Calculated properties

GLLB-SC predicts that ordered In0.25Ga0.75P [Cm] (+3.6% biaxial strain in the (100) plane, other dimensions held) has a directional harmonic mean hole mass ⟨1/mh*⟩⁻¹ of 0.237 mₑ. LDA gives a sheet of PbI2 a directional harmonic mean hole mass ⟨1/mh*⟩⁻¹ of 0.996 mₑ and a mean in-plane stiffness (2D Young's modulus) of 14.26 N/m. PBE predicts that ScGaAl2N4 [Cm] (at 5 GPa) has a directional harmonic mean hole mass ⟨1/mh*⟩⁻¹ of 2.043 mₑ. WC predicts that ilmenite-type MgSiO3 (remark: doubtful) has a directional harmonic mean hole mass ⟨1/mh*⟩⁻¹ of 2.192 mₑ.